WC run on TaBi6O12 in R-3, neutral Bi interstitial, 38-atom cell finished: density of states within about 0.4 eV of the Fermi level = 0.119 states/eV per atom
MS-B86bl run on PdNiGe in P4/nmm, #129, gold-on-germanium substitution, 1 of 8 replaced finished: density of states within about 0.4 eV of the Fermi level = 0.386 states/eV per atom
PBEsol run on MnPt12In3 in P4/mmm, neutral Mn-on-In antisite (site 2 of 2), 32-atom cell finished: density of states within about 0.4 eV of the Fermi level = 0.728 states/eV per atom, spin polarisation near the Fermi level = 17.69 %, net spin moment of the cell = 11.79 μB, largest spin moment on one atom = 3.771 μB
r2SCAN run on Zr2S3 in P-31c, Ta substituting for Zr (site 2 of 3), 1 in 16 finished: density of states within about 0.4 eV of the Fermi level = 0.432 states/eV per atom